First-principles data

| Crystal | Symmetry | Theory | Result |
|---|---|---|---|
| Ni4Sc8AgLi3 | I4/mmm | r2SCAN | density 4.107 g/cm³; mean nearest-neighbor separation 2.789 Å; cell length a 6.382 Å; c 14.36 Å; mean distance d_avg of the 14 nearest atoms from the Ag site 3.176 Å |
| TiTaIrNi5 | Pmm2 | PBEsol | heat of formation -0.5 eV/atom |